Q: What does transition-state theory on rev-vdW-DF2//r²SCAN+rVV10 give for the reaction O-H* + HfCl4 → O-HfCl3* + HCl at a full inhibitor layer of FC6H4NH2 (bound by FC6H4NH2 + OH* → C6H5NF* + H2O; 3.3 per nm²) on amorphous HfO2 with 6.7 OH per nm² (1.19 nm² cell, gas at 10 Pa) (remark: not checked against measurements; from a constrained structure, not a true saddle; one patch of a glass that a learned potential made; the top may be a constrained point on the way into the layer; with estimated vibrations)?
A: The Arrhenius activation energy for reaction from the adsorbed state (250 °C) is 0.46 eV, the log10[k(250 °C)/s⁻¹] for the adsorbed precursor state reacting is 9.4 and the log10 of the reactive uptake coefficient at 250 °C is -3.4.